First-principles data

DFT (r2SCAN) predicts that Cl₂CuFV (C2/m, No. 12) (under an applied pressure of 6 GPa) has a largest spin moment on one atom of 2.560 μB.
DFT-PBEsol predicts that TiSiC2 (P3m1) has a volume of 11.5 Å³/atom.
PET-OMat-S (machine-learned potential) predicts that ScGa3C3 (P-6m2) has an energy of formation of 0.60 eV/atom.
HSE06@PBE predicts that Br₂Te (P4₂/mnm, No. 136) has a computed band gap of 1.55 eV.
Measurements on Al3Ti (tI8, I4/mmm) find a bulk modulus of 105.6 GPa (polycrystal, average of single-crystal constants). DFT (r2SCAN) predicts that L12 Al₃Ti (Pm3̄m, No. 221) has a bulk modulus of 116 GPa.
DFT-PBEsol predicts that AlAs₂In₂Sb (P3m1, No. 156) has a volume of 28.5 Å³/atom.
DFT-PBEsol predicts that BaS₆SrV₂ (P6̄m2, No. 187) has a density of states within about 0.2 eV of the Fermi level of 0.708 states/eV per atom, a spin polarisation near the Fermi level of 80.24 % and a largest spin moment on one atom of 0.767 μB.
rev-vdW-DF2 gives ScGe2SbTe5 (P3m1) (+1% uniaxial strain along [1-100]) an energy relative to the unstrained cell of 0.516 meV/atom and a uniaxial stress, positive in tension of 0.602 GPa.
PBE+D3(BJ) gives GaAl3O6 (R32) (remark: doubtful: it includes the strain energy of another functional's geometry) an energy relative to the R3 order of 8.745 meV/atom.
DFT-PBE gives AlCCrTi (P3̄m1, No. 164) (+2% biaxial strain parallel to (0001), zero out-of-plane strain) a mean distance to the nearest neighbour of 2.216 Å, a shortest distance from Cr to its first shell of neighbours of 2.011 Å and a longest distance from Cr to its first shell of neighbours of 2.011 Å.
DFT-PBEsol gives HgTe₂Zn (P3m1, No. 156) a volume of 31.3 Å³/atom.
Experimentally, unstrained BrRb (rock salt, Fm-3m) has a zone-centre TO phonon of 88.02 cm⁻¹. RPBE gives BrRb (Fm3̄m, No. 225) (constrained to the RbI lattice) (remark: without LO-TO splitting) a top optical phonon of 27 cm-1.
DFT (LDA) gives CN₃Ti₄ (C2/m, No. 12) a density of states within about 0.2 eV of the Fermi level of 0.366 states/eV per atom.
DFT (r2SCAN) predicts that BiKO₆Ti₂ (Fm3̄m, No. 225) (under an applied pressure of 4 GPa) has a volume of 11.6 Å³/atom.
DFT-PBE predicts that MgSeTe₄Zn₄ (Imm2, No. 44) (-2.4% [001] uniaxial strain) has a longest distance from Mg to its first shell of neighbours of 2.776 Å and a mean transverse strain of 0.897 %.
PBE+D3(BJ) gives InAlN2 (P3m1) (+1% biaxial strain in the (0001) plane) a mean electron mass of 0.15 m_e.